DFT results

An O atom (neighbours Ga at 1.86 Å (which has 4 O), Ga at 1.89 Å (4 O), Ga at 1.89 Å (4 O)) in non-crystalline Ga-Zn oxide of metal composition Ga:Zn = 1:1 (melt-quench model no. 6, without defects, 1 eV smearing, energy calibration from the experimental ZnO peak position) was studied in r2SCAN with a full core hole (remark: such values missed their lab check; a learned potential made the glass), where its onset of the O K-edge absorption (where the cross-section reaches 0.25 Mb) equals 533.17 eV, its centroid of the O K-edge absorption (over 528 to 548 eV) equals 538.83 eV, its peak energy of the O K-edge absorption (1st of 2 peaks) equals 535.5 eV and its peak energy of the O K-edge absorption (2nd of 2 peaks) equals 538.0 eV.
The band of the O-H stretch of hydrogen-bonded OH bonded to Si (the 2nd highest in wavenumber of 3 such; one mode per cell) at the reacting site after the step O-H* + SiMe3(NEt2) → O-SiMe2(NEt2)* + CH4 on a-SiO2 (4.1 OH/nm²) (simulation cell of 1.5 nm²) was studied in r2SCAN+rVV10 (remark: such values missed their lab check in r2SCAN+rVV10; one small patch, and a learned potential made the glass; the product may have lower forms; rough for a hydrogen-bonded group), where its anharmonic wavenumber (Morse estimate) equals 3116 cm-1.